{"compound": "hexagonal Ti₃W₂Si₃", "space_group": "P6₃/mcm", "method": "optB88-vdW", "remark": "doubtful: it includes the strain energy of another functional's geometry", "formation energy [eV/atom]": -0.49}
{"compound": "CuAu-I ordered InGaAs2", "space_group": "P-4m2", "method": "r2SCAN meta-GGA", "volume [Å³/atom]": 25.5}
{"compound": "trigonal ordered ZnS₀.₇₅Se₀.₂₅", "space_group": "P3m1", "system": "+1% [0001] uniaxial strain", "method": "DFT-LDA", "mean transverse strain [%]": -0.243}
{"compound": "orthorhombic ordered Sn₀.₂₅Ge₀.₇₅", "space_group": "Cmcm", "method": "GFN1-xTB (tight binding)", "remark": "without LO-TO splitting", "highest zone-center phonon frequency [cm-1]": 246}
{"compound": "Ga3As3H2", "system": "sheet, on the lattice of Ga3P3H2", "method": "DFT (PBEsol)", "remark": "doubtful", "ionization energy [eV]": 3.14}
{"compound": "orthorhombic Cd₂ZnSeTe₂", "space_group": "Imm2", "system": "(100) biaxial strain, ε = +2%", "method": "GLLB-SC", "mean electron effective mass [m_e]": 0.08}
{"compound": "MoSSe", "system": "sheet, -1.5% biaxial strain in its plane", "method": "r2SCAN meta-GGA", "remark": "without LO-TO splitting", "highest zone-center phonon frequency [cm-1]": 431}
{"compound": "orthorhombic IrPt₂NiAl₄", "space_group": "Pmm2", "method": "SevenNet-l3i5 (machine-learned potential)", "lowest optical phonon at the zone centre (negative if imaginary) [cm⁻¹]": -25.17}
{"compound": "monoclinic ordered ZnSe₀.₇₅Te₀.₂₅", "space_group": "Cm", "method": "DFT (PBE)", "formation energy [eV/atom]": -0.63}
{"compound": "cubic PtHg₄", "space_group": "Im3̄m", "method": "revTPSS", "density of states within about 0.2 eV of the Fermi level [states/eV per atom]": 0.205}
{"compound": "trigonal MgSnN₂", "space_group": "P3m1", "system": "(112̄0) biaxial strain, ε = +1.6%", "method": "DFT (PBE)", "lattice constant a [Å]": 3.485, "lattice constant c [Å]": 5.686, "density [g/cm³]": 4.812, "mean distance to the nearest neighbour [Å]": 2.074, "shortest distance from N to its first shell of neighbours [Å]": 2.020, "longest distance from N to its first shell of neighbours [Å]": 2.200}
{"compound": "L12 MnNi₃", "space_group": "Pm3̄m", "system": "-2.25% (001) biaxial strain, out-of-plane dimension fixed", "method": "DFT (PBE)", "mean distance to the nearest neighbour [Å]": 2.465, "shortest distance from Ni to its first shell of neighbours [Å]": 2.465, "longest distance from Ni to its first shell of neighbours [Å]": 2.493}
{"compound": "tetragonal Cs₂PbSnI₆", "space_group": "P4/m", "system": "pressure: 4 GPa", "method": "SevenNet-l3i5 (machine-learned potential)", "volume [Å³/atom]": 41.5}
{"compound": "HfPdPb", "space_group": "Cmcm", "system": "at 10 GPa", "method": "CHGNet 0.3.0 (machine-learned potential)", "volume [Å³/atom]": 18.9}
{"compound": "orthorhombic TiMoP", "space_group": "Pmn2₁", "system": "+2.4% (001) biaxial strain, out-of-plane dimension fixed", "method": "DFT-LDA", "density of states within about 0.4 eV of the Fermi level [states/eV per atom]": 0.611}
{"compound": "rhombohedral ordered Sn₀.₅Ge₀.₂₅Si₀.₂₅", "space_group": "R3m", "method": "PET-OMAD-S (machine-learned potential)", "shear modulus (Hill average) [GPa]": 25.26, "Young's modulus (Hill average) [GPa]": 65.41, "elastic constant C11 [GPa]": 92.08, "elastic constant C12 [GPa]": 36.57, "elastic constant C13 [GPa]": 30.95, "elastic constant C33 [GPa]": 96.98}
{"compound": "orthorhombic Li₁₂Ga₄SO₁₁", "space_group": "Amm2", "method": "r2SCAN+rVV10", "formation energy [eV/atom]": -1.87}
{"compound": "monoclinic YLuSi₂O₇", "space_group": "C2", "method": "MACE-MPA-0 (machine-learned potential)", "volume [Å³/atom]": 13.1}
{"compound": "BaPt2S3", "space_group": "P41212", "system": "-1.6% biaxial strain in the (001) plane", "method": "HSE06@PBE", "computed band gap [eV]": 1.95}
{"compound": "Sb2S3", "space_group": "C2/m", "system": "+3% biaxial strain in the (001) plane", "method": "PBE+D3(BJ)", "lattice constant a [Å]": 14.46, "lattice constant b [Å]": 3.913, "lattice constant c [Å]": 8.697, "density [g/cm³]": 4.612, "mean distance to the nearest neighbour [Å]": 2.519, "shortest distance from Sb to its first shell of neighbours [Å]": 2.488, "measured": "unstrained Sb2S3 (stibnite, Pnma): density = 4.5 g/cm³ (specific gravity)"}
{"compound": "monoclinic Sc₄In₃N₇", "space_group": "C2/m", "system": "+2% [010] uniaxial strain", "method": "HSE06 hybrid DFT", "computed band gap [eV]": 2.57}
{"compound": "monoclinic WTiSi₂", "space_group": "Pm", "method": "PET-MAD-S 1.6 (machine-learned potential)", "remark": "doubtful: it relaxed to a cell whose proportions differ from the given one's by over 8%", "volume [Å³/atom]": 14.3}
{"compound": "tetragonal HfZrGe₂O₈", "space_group": "I4̄", "method": "PBEsol+U", "remark": "doubtful", "hole mass (harmonic mean over directions) [m_e]": 1.429}
{"compound": "rhombohedral In₄C₂Ge", "space_group": "R3m", "method": "rev-vdW-DF2", "formation energy [eV/atom]": 0.80}